DFT results

We ran r2SCAN+rVV10 on Be3Sb2P4 in P2_12_12 and found that its E_form is -0.19 eV atom⁻¹.

When K3FeO2 in P4_12_12 is calculated with DFT-r2SCAN, the E_form is -1.24 eV atom⁻¹.

We ran DFT-r2SCAN on Rh2PdSi3 in P2_1/c and found that its E_form is -0.77 eV atom⁻¹.

When sillimanite (Al2SiO5) is calculated with DFT-r2SCAN, the E_form is -3.20 eV atom⁻¹. When Al2SiO5 (Pnma) is measured, the formation enthalpy is -623.7 kcal/mol (sillimanite, 298 K).

When Mn2Sc2Se5 in P2/c is calculated with r2SCAN+rVV10, the E_form is -1.49 eV atom⁻¹.

We ran DFT-r2SCAN on Y3Sc7Rh6B14 in P6/mmm (non-spin-polarized) and found that its E_form is -0.84 eV atom⁻¹.

When Ru3Te5 in Cmc2_1 is calculated with r2SCAN+rVV10, the E_form is -0.34 eV atom⁻¹.

When CdZn2Te3 in Cmc2_1 is calculated with DFT-HSE06, the E_form is -0.60 eV atom⁻¹.

We ran DFT-r2SCAN on Sc3Sn4B in I-4m2 and found that its E_form is -0.35 eV atom⁻¹.

We ran r2SCAN+U on Ni3TiO5 in P3 and found that its E_form is -1.86 eV atom⁻¹.

We ran DFT-r2SCAN on Pd3H2 in P-3m1 and found that its E_form is -0.06 eV atom⁻¹.

We ran r2SCAN+U+rVV10 on Bi2CoSnO6 in P21/c and found that its E_form is -1.51 eV atom⁻¹.